r2SCAN meta-GGA run on SrCaIrAuIn4 (P1) finished: largest Sr–ligand distance in the first coordination shell = 3.640 Å
r2SCAN meta-GGA run on SrCaIrPtSn4 (Amm2, orthorhombic), biaxially strained by -0.5% in the (001) plane finished: largest Sr–ligand distance in the first coordination shell = 3.643 Å, strain along the (001) plane normal = 0.491 %
r2SCAN meta-GGA run on Sr2WAgO6 (C2/m, monoclinic), +3.6% [001] uniaxial strain finished: largest Sr–ligand distance in the first coordination shell = 2.849 Å, avg. transverse strain ε_T = -1.617 %